First-principles data

DFT (r2SCAN) gives Mn on the Ga site in gallium antimonide (charge -1, 5 unpaired electrons) a displacement of Mn from the lattice site of 0.00 Å.